* amorphous HfO₂ with 6.7 OH/nm², reaction O-H* + Hf(NMe2)4 → O-Hf(NMe2)3* + HNMe2 (Hf(NMe2)4 = tetrakis(dimethylamido)hafnium) at a full inhibitor layer of methanesulfonic acid (bound by MeSO3H + OH* → CH3SO3* + H2O; 4.2 per nm²), 1.19 nm² cell, gas at 10 Pa: transition-state theory on optB88-vdW//r2SCAN+rVV10 (remark: not checked against measurements; a surface atom is drawn up, over an unknown barrier; from a constrained structure, not a true saddle; one patch of a glass that a learned potential made; other bonds change too; the top may be a constrained point on the way into the layer; with estimated vibrations) log10 of the net turnover frequency in s⁻¹ at 150 °C, neglecting competing reactions -12.2, log10 of the net turnover frequency in s⁻¹ at 250 °C, neglecting competing reactions -11.3, log10 of the net turnover frequency in s⁻¹ at 350 °C, neglecting competing reactions -10.7
* V_Zn at a (213̄0) 180° domain wall in wurtzite ZnO, an IDB* with a kink every 2½ cells, whose step moves those kinks, charge -2, one defect per 89 Å² of wall: HSE06 on r2SCAN+rVV10 geometries (remark: not checked against measurements; uncorrected for its images' field, which can attract the wall) defect-to-DW binding energy (positive means attraction) 0.328 eV, unsigned energy difference of the defect between the two domains 0.001 eV
* an adlayer of atomic Si on Ni-terminated δ-Ni2Si(100) (axes b < a < c), 1.05 nm² cell: rev-vdW-DF2 (remark: not checked against measurements) average formation energy per adsorbate at a coverage of 15.3 nm⁻², relative to gas-phase SiH₄ and H₂ -0.50 eV
* Si-I, Cdᵢ, net spin 1 μB at charge +1 and 0 μB at charge 0, in a metastable form at charge 0: HSE06 (remark: one charge is never the lowest (negative U)) configuration-coordinate difference ΔQ between the q = +1 and q = 0 equilibrium geometries 0.25 amu^½ Å, max. atomic displacement, +1/0 0.01 Å
* reaction Al(CH3CH(CH2)CH3)2(EtCp)* → Al(CH3CH(CH2)CH3)2* + (EtCp)* on Al/Co-terminated CoAl(110): r2SCAN+rVV10//rev-vdW-DF2 (remark: the same calculation in rev-vdW-DF2 missed its lab check; the slab's lower magnetic state isn't used) transition-state level on the energy profile, with the gas-phase reactant as zero -2.85 eV
* surface reaction CC(O)O_ads → CO₂_ads + C_ads over Mo(110): harmonic transition-state theory on r2SCAN+rVV10//rev-vdW-DF2 (remark: the same calculation in rev-vdW-DF2 missed its lab check on barriers) base-10 logarithm of the forward reaction rate constant in s⁻¹ at 200 °C 1.8, base-10 logarithm of the forward reaction rate constant in s⁻¹ at 300 °C 4.0, base-10 logarithm of the forward reaction rate constant in s⁻¹ at 400 °C 5.5, 300 °C reverse rate constant per site at unit coverages, log10(k/s⁻¹) -1.2
* gaseous IrF2Cl2⁺, singlet, cation of: dichlorodifluoroiridium: ωB97X-D3(BJ) (remark: a ground state's spin is unsure) zero-point vibrational energy 0.184 eV, harmonic frequency of the softest vibrational mode 62 cm^-1, maximum harmonic vibrational wavenumber 755 cm^-1
* acetylacetone (enol) adsorbed on Si0.5Ge0.5(100)-(2×1), with one H on each dimer atom, coverage 0.82 per nm², intact: rev-vdW-DF2//r2SCAN+rVV10 (remark: not checked against measurements; one random arrangement of the alloy; at best metastable, as a reacted form is lower in r2SCAN+rVV10) adsorption energy E_ads (negative = exothermic) -0.37 eV